{"formula": "L12 NbZn3", "xc": "HSE06", "DOS near EF (about ±0.2 eV) [states/eV per atom]": 0.305, "mean Fermi speed [10⁵ m/s]": 6.315}
{"formula": "ZrV2Mo3", "sg": "Cmmm, #65", "xc": "PET-MAD-S 1.6 (machine-learned potential)", "V/N [A^3/atom]": 15.9}
{"formula": "ZrPt2S2Se4", "sg": "P3m1, #156", "case": "[11-20]–[1-100] shear strain: +3%", "xc": "rVV10", "calculated band gap Eg [eV]": 0.00}
{"formula": "4H-Ge", "sg": "P63/mmc, #194", "case": "under uniaxial strain of -2.4% in the [11-20] direction, other dimensions fixed", "xc": "SG4", "calculated band gap Eg [eV]": 0.00}